First-principles data

HfZr3InBi (space group Amm2) | DFT (r2SCAN) | density of states within about 0.4 eV of the Fermi level: 0.720 states/eV per atom | energy of mixing from Hf4InBi and Zr4InBi in the Cmmm structure: 2.472 meV/atom